rev-vdW-DF2 run on AsTeBr in P6_3mc, #186 finished: elastic tensor component C13 = 13.60 GPa, elastic tensor component C33 = 33.06 GPa, elastic tensor component C44 = 12.91 GPa, Poisson's ratio (Voigt–Reuss–Hill average) = 0.245